- Bi2 Ga2 Sn1 [I4/mmm]: HISS density of states within about 0.2 eV of the Fermi level 0.372 states/eV per atom
- Cr1 Rh1 [P4/mmm]: r2SCAN meta-GGA density of states within about 0.2 eV of the Fermi level 0.766 states/eV per atom, mean Fermi velocity 4.696 10⁵ m/s
- Pt2 Sc1 Zn1 [P4/mmm], (110) slab, slab thickness = 7.0 Å: DFT (PBEsol) density of states within about 0.2 eV of the Fermi level 0.321 states/eV per atom
- Ag1 O4 S1 [I-4]: DFT-LDA density of states within about 0.2 eV of the Fermi level 0.613 states/eV per atom, shear modulus (Hill average) 21.26 GPa, Young's modulus (Hill average) 52.79 GPa, elastic constant C11 98.20 GPa, elastic constant C12 3.44 GPa, elastic constant C13 27.18 GPa
- N2 Sb1 U2 [I4/mmm], (100) slab, slab thickness = 7.6 Å: PBEsol+SOC (remark: doubtful) density of states within about 0.2 eV of the Fermi level 1.760 states/eV per atom, largest spin moment on one atom 0.775 μB, largest orbital moment on one atom, in size 1.126 μB
- Zr5C2N3 [I4/mmm], (110) surface, 4.6 Å film: HSE06 hybrid DFT density of states within about 0.2 eV of the Fermi level 0.353 states/eV per atom
- Ag1 Ga1 Sr2 [P4/mmm], (110) slab, slab thickness = 13.5 Å: v2-sregTM (remark: doubtful) density of states within about 0.2 eV of the Fermi level 0.839 states/eV per atom
- Pd3Ni [P63/mmc], (0001) surface, 4.4 Å film: PBEsol+SOC density of states within about 0.2 eV of the Fermi level 1.784 states/eV per atom, largest spin moment on one atom 1.002 μB, largest orbital moment on one atom, in size 0.113 μB
- La1 Rh1 Sn3 [I4mm]: r2SCAN meta-GGA density of states within about 0.2 eV of the Fermi level 0.342 states/eV per atom
- CrIrCo2 [Cmcm], (001) surface, 8.0 Å film: r2SCAN meta-GGA (remark: doubtful) density of states within about 0.2 eV of the Fermi level 0.986 states/eV per atom, spin polarisation near the Fermi level -42.43 %, largest spin moment on one atom 2.926 μB
- Ag3 In1 Mg2 [P-3m1], (10-10) slab, slab thickness = 16.2 Å: HSE06 hybrid DFT density of states within about 0.2 eV of the Fermi level 0.257 states/eV per atom
- In2 Te1, (100)-cut slab, with a thickness of about 9 Å: SOGGA density of states within about 0.2 eV of the Fermi level 0.342 states/eV per atom